Calculated properties

SCAN+rVV10 gives Pb2HgS3 (100) (C2/m, no. 12) (12.0 Å film) (remark: doubtful: it includes the strain energy of another functional's geometry) a γ_surf of 0.42 J/m².
HSE06 hybrid DFT gives Zn_Hg^0 (site 2 of 4) in MgHg4Zn3S8 (P3m1, no. 156) (48-atom cell, from the pure elements) (remark: doubtful: it includes the strain energy of another functional's geometry) a ΔE_f of -1.56 eV.
r2SCAN meta-GGA gives Br_Se in a sheet of PtTa2S4Se2 (1 in 10) a DOS within ~0.4 eV of E_F of 0.126 states/eV per atom.
HSEsol gives the (101) surface of Ti5In4Al (P4/mmm) (5.8 Å film) a DOS within ~0.2 eV of E_F of 0.610 states/eV per atom.